Formula & Space group & System & Method & Remark & Si nearest-neighbour distance at the dislocation core (q = -1) [Å] & Löwdin Q(Si), core site, charge state -1 [e] & Distance of the lowest-energy site from the dislocation core centre, charge state -1 [Å] & ΔV/V (Voronoi) of its most favorable site in the clean core (q = -1) [%] \\
\hline
AlP & F$\bar{4}$3m & Si on P's site at the P core of the 30° Shockley partial, Burgers vector 1/6⟨112⟩, line along ⟨110⟩, glide plane (111), core structure: glide set, with its core atoms paired along the line, one defect per 15.5 Å of line & DFT-r2SCAN & - & 2.36 & -0.19 & 0.7 & 1.4 \\
GaAs & F$\bar{4}$3m & Si on As's site at the As core of the Lomer edge dislocation, Burgers vector 1/2⟨110⟩, line along ⟨110⟩, glide plane (001), core structure: 5/7 ring, one defect per 16.0 Å of line & DFT-r2SCAN & the crystal between the cell's cores is strongly sheared & 2.35 & 0.04 & 1.9 & 4.2 \\